First-principles data

| Crystal | Symmetry | System | Theory | Surface energy γ [J/m^2] |
|---|---|---|---|---|
| YZrRu2 | P4/mmm | (001) surface | r2SCAN+rVV10 | 2.3 |
| (010)-oriented monoclinic RhBiSb surface | P2_1/c, No. 14 | - | RPBE | 0.6 |